Q: What does r2SCAN meta-GGA give for a substitutional C impurity at the N site in wurtzite aluminum nitride (5.56% C substitution)?
A: The unit-cell parameter a is 3.125 Å, the c-axis length is 4.963 Å, the doped-site bond distance d_avg, averaged over the 4 nearest neighbours is 1.959 Å and the volumetric strain based on volume per atom is 1.013 %.

Task: estimate the r²SCAN+D3(BJ) result for Zr2TiSnN4Cl4 in Fmm2.
Answer: V/N 18.9 A^3/atom